Computed values

[DFT-PBEsol] Ba3InO (space group Pm-3m): DOS near EF (about ±0.2 eV) = 0.925 states/eV per atom, Voigt–Reuss–Hill shear modulus = 17.52 GPa, Hill Young's modulus EH = 45.30 GPa, elastic constant C11 = 57.12 GPa, elastic constant C12 = 26.00 GPa, elastic constant C44 = 18.97 GPa
[optB88-vdW] WRu3Si4 (space group R3), on the lattice of WRu3Ge4: DOS near EF (about ±0.2 eV) = 0.696 states/eV per atom
[WC] Cu5Sn2 (space group P4/mmm), on the lattice of Pt5Sn2: DOS near EF (about ±0.2 eV) = 0.345 states/eV per atom
[HSE12s+SOC] Ta6O (space group C2/m), +2.4% biaxial strain in the (001) plane: DOS near EF (about ±0.2 eV) = 0.420 states/eV per atom, E(ε) − E(0) = 19.77 meV/atom, direction-averaged in-plane stress σip (positive for tension) = 7.943 GPa
[BEEF-vdW] TiPtS2Se2 (space group P-3m1), at 3 GPa: DOS near EF (about ±0.2 eV) = 0.206 states/eV per atom
[vdW-DF3-opt2] YZn2Ga2 (space group I4/mmm), at 3 GPa: DOS near EF (about ±0.2 eV) = 0.249 states/eV per atom
[DFT (LDA)] TiNiSi4 (space group P4/mmm), +1.6% biaxial strain in the (100) plane, other dimensions held: DOS near EF (about ±0.2 eV) = 0.381 states/eV per atom
[DFT (LDA)] MoP2 (space group Cmc2_1), +6.75% shear strain between [001] and [010]: DOS near EF (about ±0.2 eV) = 0.186 states/eV per atom, E(ε) − E(0) = 32.88 meV/atom, shear stress component = 10.82 GPa
[DFT-PBEsol] CaMgRh2N2 (space group P4/mmm): DOS near EF (about ±0.2 eV) = 0.472 states/eV per atom, Voigt–Reuss–Hill shear modulus = 51.07 GPa, Hill Young's modulus EH = 135.4 GPa, elastic constant C11 = 178.5 GPa, elastic constant C12 = 31.99 GPa, elastic constant C13 = 74.36 GPa
[MS2] ScRhAg2 (space group I4/mmm): DOS near EF (about ±0.2 eV) = 0.369 states/eV per atom, mean carrier speed at the Fermi energy = 4.866 10⁵ m/s
[MS-B86bl] NbMn4Cd (space group F-43m): DOS near EF (about ±0.2 eV) = 0.840 states/eV per atom, spin polarization near EF = 39.82 %, largest on-site spin moment = 1.024 μB
[DFT-PBEsol] HfTi2C2N (space group P3m1): DOS near EF (about ±0.2 eV) = 0.217 states/eV per atom, Voigt–Reuss–Hill shear modulus = 201.3 GPa, Hill Young's modulus EH = 481.9 GPa, elastic constant C11 = 528.6 GPa, elastic constant C12 = 134.3 GPa, elastic constant C13 = 133.9 GPa